At the HSE06 on r²SCAN geometries level, an O atom (bonded to 1 In and 2 Zn; to 1 In and 3 Zn without the defect; 1.69 Å from the defect) at interstitial H (charge -1; as a hydroxyl; nearest metals Zn at 2.4 Å, Zn at 2.4 Å, In at 2.6 Å, Zn at 2.7 Å and In at 2.9 Å) in amorphous In-Zn oxide (In:Zn = 1:5) (remark: such values missed their lab check; a learned potential made the glass; it may ionize in a larger cell; metals trap two of the electrons, and in HSE06 such forms are almost never as stable as charge +1) shows a quadrupole coupling C_Q of ¹⁷O of -3.40 MHz. According to transition-state theory on r²SCAN+rVV10, a lone Os adatom at a B-type step edge on the Os(0001) surface (remark: this method missed its lab check on barriers; the prefactor is assumed, and may be tenfold off) has a rate per path of descending the step by exchange (25 °C) of 0.066 s⁻¹, a rate per path of descending the step by exchange (100 °C) of 38 s⁻¹, a rate per path of descending the step by exchange (250 °C) of 54000 s⁻¹ and a rate per path of descending the step by exchange (400 °C) of 3e+06 s⁻¹. According to rev-vdW-DF2, the reaction Si2Cl6* → 2 SiCl3* on Co/Si-terminated CoSi(100) precovered with 6.8 Cl per nm² (1.17 nm² cell) (remark: this method missed its lab check on clean surfaces' barriers; the layer rearranges into a higher form than its reference, and a lower one may exist; only an estimate, as no saddle converged; it binds differently on the clean surface) has an energy of the transition state less that on the clean surface, both relative to the gas of 4.57 eV. At the transition-state theory with Eckart tunneling on ωB97M-V//ωB97X-D3(BJ) level, the gas-phase protolysis Sc(Me-amd)Cp2 + HCl → ScCp2Cl + HMe-amd (HMe-amd: N,N'-dimethylacetamidine, Me-amd: N,N'-dimethylacetamidinate) (remark: this method missed its lab check on rates; overstated, as the saddle lies below the reactants) shows a log10 of the reaction probability per collision (100 °C, high-pressure limit) of -4.3, a log10 of the reaction probability per collision (200 °C, high-pressure limit) of -4.6, a log10 of the reaction probability per collision (300 °C, high-pressure limit) of -4.8 and a log10 of the reaction probability per collision (400 °C, high-pressure limit) of -4.9. According to r²SCAN-D4//ωB97X-D3(BJ), the gas-phase ligand exchange TiH3I + SiH4 → TiH4 + SiH3I (remark: not checked against measurements; the saddle lies below the separated products) has an activation enthalpy at 298 K (from separated reactants, singlet path) of 71.5 kJ/mol. According to DD-r²SCAN, an O substitutional in diamond cubic Si (net spin 0 μB at charge 0 and 1 μB at charge -1) (remark: it has rearranged away from the named sites; such values missed their lab check) has an emission width at 0 K (electron capture at charge 0) of 0.12 eV and an emission width at 0 K (hole capture at charge -1) of 0.10 eV. According to RPBE//rev-vdW-DF2, the reaction Ni(acac)2* → Ni(acac)* + acac* on Ni/Si-terminated NiSi(111) precovered with 7.8 Ni per nm² (1.54 nm² cell, acac: acetylacetonate) (remark: the surface itself rearranges; DFT didn't follow the whole path; the clean surface's value is doubtful; it binds differently on the clean surface) has an energy of the transition state less that on the clean surface, both relative to the gas of 0.01 eV. According to r²SCAN+rVV10, the band of the rock of CH2 bonded to C and Ru (mixed with the rock of CH3 bonded to C; C-C stretch of CH3 bonded to C; the higher in wavenumber of 2 such; one mode per cell) at the reacting site after the step Ru(dmbd)(CO)3 → Ru(dmbd)(CO)2* + CO* (dmbd = 2,3-dimethylbutadiene) on pristine Mo(110) (1.1 nm² cell) (remark: the product may have lower forms) has a share of the named motion in the band of 34 %. According to HSE06 hybrid DFT, a vacancy on the Si site near the interface of SiO2 and relaxed Si0.75Ge0.25 (001) (7.9 Å into the Si0.75Ge0.25 from interface 1, at a site bonded to 1 Ge + 3 Si) (remark: one site in one model; shallow levels aren't counted; the defect moves or rebonds away from this site) has a stable charge with the Fermi level at the VBM of Si0.75Ge0.25 of 0.00 e and a stable charge with the Fermi level at the CBM of Si0.75Ge0.25 of -2 e. According to PBEsol ΔSCF on r²SCAN+rVV10 geometries, a surface Ti atom (bonded to 5 O, and to O of the adsorbate; 1.6 Å below the adsorbate-free surface's top heavy atom; Ti-O 1.69 to 2.60 Å, Ti-adsorbate O 2.02 Å) beside the adsorbed product of the step OH* + MeSO3H → O3SMe* + H2O on hydroxylated (001) face of anatase-phase TiO2 bearing 4.7 terminal OH groups per square nanometer (coverage 0.78 per nm²) (remark: its lab check passed, but had no case like this; the real surface's full reconstruction is left out; its calibration, in a metal, may not carry over; the product may have lower forms; less sure for a transition metal in a compound) has a core-level Ti 2p3/2 binding energy (from the vacuum level of the adsorbate-free surface, calibrated to one measured line) of 462.73 eV. At the LAK on r²SCAN geometries level, F-43m GaP containing 7.7×10²⁰ cm⁻³ of Se_P defects (3.12% of P sites) (periodic array of neutral dopants, at the undoped r2SCAN lattice, no spin-orbit coupling) (remark: not checked against measurements; the sampled k-points may miss some valleys) shows a Fermi level above the conduction band edge (undoped host with as many electrons in jellium) of 0.211 eV. At the r2SCAN meta-GGA level, an additional S atom in a-TiSi (in one cell, at the highest saddle of the easiest endless path, with nearby atoms Ti 2.26, Si 2.29, Ti 2.33, Ti 2.39, Ti 2.51, Ti 2.83 Å away, without zero-point energy) (remark: not checked against measurements; a site's energy may be too low, if the glass itself settled; a most stable site has a host atom moved to another place, and a lower one may have been missed; for H in metallic glasses such barriers are mostly above the measured ones; a learned potential made the glass) shows an activation energy of diffusion of 2.94 eV.